* ScAu$_3$ (P6$_3$/mmc): PBE electronic density of states near the Fermi level (within about 0.4 eV) 0.522 states/eV per atom